Calculated properties

[RPBE] Sn at the Σ5 (210)/[001] symmetric tilt GB in body-centred cubic W, one solute atom per 0.90 nm² (remark: the same calculation in r2SCAN missed its lab check): impurity segregation energy from substitutional solution in bulk tungsten, energetically most favourable site (negative if bound) = -1.24 eV